First-principles data

Crystal, Symmetry, Case, Method, Calculated min. direct gap [eV]
AlNbAs2I2, -, sheet, DFT-PBE, 0.709
tetragonal Rb₅PI₂, P4/mmm, at a pressure of 1 GPa, PBE0@PBE, 2.289
orthorhombic Ge₂CO₆, C222, at a pressure of 7.5 GPa, GW (G0W0 from PBE), 6.324
trigonal SnZrHfSe₆, P3m1, "under biaxial strain of +2% in the (0001) plane, other dimensions fixed", PBE+D3(BJ), 0.985